Simulation summary

Pd$_2$AuIn (space group I4/mmm) / r2SCAN / density 13.08 g/cm³ / energy above competing phases 15 meV/atom / cohesive energy 3.97 eV/atom / states at Fermi level 0.27 per eV per atom
LiLa$_2$SbO$_6$ (space group R$\bar{3}$) / DD-r2SCANH with spin-orbit coupling / calculated band gap 7.20 eV
PtAuO$_4$ (space group Cmmm) / r2SCAN / volume 11.4 Å³/atom
LaCuPb (space group P6$_3$mc) / r2SCAN / density 8.91 g/cm³ / cohesive energy 4.08 eV/atom / states at Fermi level 0.102 per eV per atom
MoTc$_2$Al (space group Fm$\bar{3}$m) / r2SCAN / phonon-limited resistivity at 300 K 18.0 μΩ cm
LaSbSe (space group I4/mmm) / r2SCAN+rVV10 / volume 27.9 Å³/atom
AuSe6Br2 (space group P-1) / r2SCAN / spin polarisation of the current, negative for the minority spin 0.0 % / lowest plasma frequency of any direction 0.66 eV / highest plasma frequency in r2SCAN 2.76 eV / resistivity times mean free path 41.1 10⁻¹⁶ Ω m² / resistivity times mean free path, along the best axis 19.7 10⁻¹⁶ Ω m² / resistivity times mean free path, along the worst axis 186.6 10⁻¹⁶ Ω m²
Pt$_2$InBi (space group P$\bar{6}$m2) / r2SCAN / energy of formation -0.46 eV/atom
FeTiO$_3$ (space group P$\bar{1}$) / r2SCAN+U / net moment 0.00 μB/atom
NaTi$_2$CO$_2$ (space group P$\bar{3}$m1) / r2SCAN+rVV10 / volume 10.3 Å³/atom
LiMg$_2$TcN$_4$ (space group Pnma) / r2SCAN / volume 12.7 Å³/atom
KCuO (space group Pnma) / r2SCAN / electronic permittivity by r2SCAN 3.59